gaseous ZrCpCl3; PBE0-D3(BJ); min. d(Zr-C) (central atom–ligand): 2.486 Å; maximum Zr-C distance between the central atom and its ligands: 2.494 Å; central-atom-to-ligand Zr-Cl distance: 2.355 Å; intrinsic atomic orbital charge on the central Zr: 1.26 e; Bader charge of the central Zr atom: 2.28 e